DFT results

TlReO4 [Cmc21] by r2SCAN => mass density 6.76 g cm⁻³, energy above the convex hull of competing phases 19 meV/atom, cohesive energy (E_coh) 5.14 eV/atom; vs measured: TlReO4 (phase not stated): density = 6.89 g/cm³
Ag4BrF2 [P4/mmm] by r2SCAN+rVV10 => mass density 7.41 g cm⁻³, energy above the convex hull of competing phases 201 meV/atom, cohesive energy (E_coh) 2.90 eV/atom, density of states at the Fermi level 0.23 per eV per atom
Li2Se3Sn [Cc] by r2SCAN => mass density 3.97 g cm⁻³, energy above the convex hull of competing phases -17 meV/atom, cohesive energy (E_coh) 3.30 eV/atom; vs measured: Li2Se3Sn (monoclinic): density = 4.078 g/cm³ (single crystal, calculated from X-ray cell)
Ca2H2Te3 [R-3m] by r2SCAN+rVV10 => mass density 3.93 g cm⁻³, energy above the convex hull of competing phases 171 meV/atom, cohesive energy (E_coh) 3.30 eV/atom
AgRhS2 [R3m] by r2SCAN => mass density 6.29 g cm⁻³, energy above the convex hull of competing phases 38 meV/atom, cohesive energy (E_coh) 3.98 eV/atom
ScRe2 [P63/mmc] by r2SCAN => mass density 13.48 g cm⁻³, energy above the convex hull of competing phases -175 meV/atom, cohesive energy (E_coh) 6.75 eV/atom, density of states at the Fermi level 0.66 per eV per atom
AsBrNb [C2/m] by r2SCAN+D4 => mass density 5.56 g cm⁻³, energy above the convex hull of competing phases 113 meV/atom, density of states at the Fermi level 0.22 per eV per atom
defect chalcopyrite mercury thiogallate [I-4] by r2SCAN => mass density 4.85 g cm⁻³, energy above the convex hull of competing phases -28 meV/atom, cohesive energy (E_coh) 3.24 eV/atom; vs measured: density = 5 g/cm³ (defect chalcopyrite)
N2ScTa [P63/mmc] by r2SCAN => mass density 9.83 g cm⁻³, cohesive energy (E_coh) 7.26 eV/atom
CuGaS4Zn2 [Pmn21] by r2SCAN => mass density 4.26 g cm⁻³, energy above the convex hull of competing phases 7 meV/atom, cohesive energy (E_coh) 3.53 eV/atom
tantalum ditelluride [R3m] by r2SCAN+rVV10 => mass density 8.75 g cm⁻³, cohesive energy (E_coh) 4.86 eV/atom; vs measured: TaTe2 (C2/m): density = 9.4 g/cm³
Hg2Na2Sm3Tl2 [I4/mmm] by r2SCAN => mass density 8.65 g cm⁻³, density of states at the Fermi level 0.619 per eV per atom
AgCdITe [Cc] by r2SCAN+rVV10 => mass density 5.66 g cm⁻³, cohesive energy (E_coh) 2.46 eV/atom
CuMgO4V [Cmcm] by r2SCAN => mass density 4.39 g cm⁻³, energy above the convex hull of competing phases 19 meV/atom, cohesive energy (E_coh) 5.37 eV/atom
γ-molybdenum monocarbide [P-6m2] by r2SCAN => mass density 8.67 g cm⁻³, cohesive energy (E_coh) 6.78 eV/atom, density of states at the Fermi level 0.192 per eV per atom; vs measured: density = 8.65 g/cm³ (γ, hexagonal)
AgCl6ScTl2 [C2/m] by r2SCAN+rVV10 => mass density 4.91 g cm⁻³, energy above the convex hull of competing phases 1 meV/atom, cohesive energy (E_coh) 3.65 eV/atom
PbP [R3m] by r2SCAN => mass density 6.85 g cm⁻³, energy above the convex hull of competing phases 336 meV/atom, cohesive energy (E_coh) 2.81 eV/atom, density of states at the Fermi level 0.18 per eV per atom
B8CrP4V7 [P-6m2] by r2SCAN+rVV10 => mass density 5.31 g cm⁻³, energy above the convex hull of competing phases 16 meV/atom, cohesive energy (E_coh) 5.94 eV/atom, density of states at the Fermi level 0.48 per eV per atom
BrCl2Zr [Cmcm] by rev-vdW-DF2 => mass density 3.61 g cm⁻³, energy above the convex hull of competing phases 10 meV/atom, density of states at the Fermi level 0.31 per eV per atom
HoVO4 [I41/a] by PBEsol => mass density 6.76 g cm⁻³
lead squarate [C2/m] by r2SCAN+rVV10 => mass density 4.29 g cm⁻³, energy above the convex hull of competing phases 511 meV/atom, cohesive energy (E_coh) 5.61 eV/atom
LaBiO2Se [Cmcm] by r2SCAN+rVV10 => mass density 7.95 g cm⁻³, energy above the convex hull of competing phases -25 meV/atom, cohesive energy (E_coh) 5.33 eV/atom
WAl3B8 [Fmmm] by r2SCAN => mass density 5.72 g cm⁻³, density of states at the Fermi level 0.229 per eV per atom
ordered Ba0.5Ca0.5Cl4 [P2/m] by r2SCAN+rVV10 => mass density 2.68 g cm⁻³, energy above the convex hull of competing phases 69 meV/atom, cohesive energy (E_coh) 3.26 eV/atom
HgS2Ta [P-6m2] by r2SCAN => mass density 8.20 g cm⁻³, energy above the convex hull of competing phases 33 meV/atom, cohesive energy (E_coh) 4.47 eV/atom, density of states at the Fermi level 0.55 per eV per atom
O6SbSr2Y [P21/c] by r2SCAN => mass density 5.69 g cm⁻³, energy above the convex hull of competing phases -72 meV/atom, cohesive energy (E_coh) 5.67 eV/atom
3R-zirconium dichloride by r2SCAN+rVV10 => mass density 4.19 g cm⁻³, energy above the convex hull of competing phases -108 meV/atom, cohesive energy (E_coh) 4.91 eV/atom
Li5Pd4 [P-3m1] by r2SCAN => mass density 6.37 g cm⁻³, energy above the convex hull of competing phases 20 meV/atom, cohesive energy (E_coh) 3.07 eV/atom, density of states at the Fermi level 0.29 per eV per atom
CIrLa [P42/mmc] by r2SCAN => mass density 9.94 g cm⁻³, energy above the convex hull of competing phases -8 meV/atom, cohesive energy (E_coh) 6.79 eV/atom, density of states at the Fermi level 0.35 per eV per atom
As4CrOs [P2/m] by r2SCAN => mass density 8.65 g cm⁻³, energy above the convex hull of competing phases 33 meV/atom, cohesive energy (E_coh) 4.09 eV/atom
IrTe4Th5 [C2/m] by r2SCAN+rVV10 => mass density 10.06 g cm⁻³, cohesive energy (E_coh) 6.18 eV/atom, density of states at the Fermi level 0.80 per eV per atom
AlKSn [P4/nmm] by r2SCAN => mass density 3.41 g cm⁻³, energy above the convex hull of competing phases 19 meV/atom, cohesive energy (E_coh) 2.80 eV/atom, density of states at the Fermi level 0.19 per eV per atom